1. tetragonal NiIn2 (space group P4/mmm): PBEsol (remark: without LO-TO splitting) top zone-centre optical mode 217 cm⁻¹
2. orthorhombic Ti2TaMo3 (space group Cmmm), +1% uniaxial strain along [100]: OFR2 density of states within about 0.2 eV of the Fermi energy 1.482 states/eV per atom, energy relative to the unstrained structure 0.410 meV atom⁻¹, axial stress under uniaxial loading (tensile positive) 0.796 GPa
3. orthorhombic Cd2Al (space group Cmmm), on the lattice of Zn2Al: r2SCAN density of states within about 0.2 eV of the Fermi energy 0.272 states/eV per atom
4. tetragonal V3Ta2TiC6 (space group P4mm): OFR2 formation enthalpy -0.69 eV per atom
5. tetragonal Ti2MoGa (space group P4/mmm): PBEsol density of states within about 0.2 eV of the Fermi energy 0.641 states/eV per atom, mean carrier speed at the Fermi energy 3.662 10⁵ m/s, VRH shear modulus G 61.42 GPa, VRH Young's modulus 162.7 GPa, stiffness matrix element C11 248.7 GPa, stiffness matrix element C12 123.0 GPa
6. KPbIrH6 (space group F-43m): HSE06 computed VBM–CBM gap 3.09 eV
7. Mg3Y (space group I4/mmm): optPBE-vdW density of states within about 0.2 eV of the Fermi energy 0.661 states/eV per atom
8. cubic BaSr3O4 (space group Pm-3m), at 6 GPa: r2SCAN atomic volume 17.3 Å³/atom
9. orthorhombic ZrNbN2 (space group Pmmn): optB88-vdW density of states within about 0.2 eV of the Fermi energy 0.418 states/eV per atom
10. tetragonal Ta3NbCr8 (space group P-4m2): MS-PBEl computed VBM–CBM gap 0.00 eV
11. tetragonal CaAuZn2Si (space group I4mm): HSE06 softest optical mode frequency at q = 0 (negative if unstable) 89.16 cm⁻¹
12. tetragonal SiS2 (space group I-42d), +1.6% biaxial strain in the (110) plane, other dimensions held: M06 computed smallest direct gap 5.119 eV
13. Au2ZnSiS4 (space group Pmn21): PET-OMat-S+D3(BJ) (machine-learned potential) atomic volume 20.2 Å³/atom
14. rhombohedral RbBiSeTe (space group R3m): mBEEF formation enthalpy -0.74 eV per atom
15. cubic TaIn (space group P213): PET-OMat-S (machine-learned potential) atomic volume 20.3 Å³/atom
16. hexagonal NaLuO2 (space group P63/mmc): PBEsol (remark: without LO-TO splitting) top zone-centre optical mode 505 cm⁻¹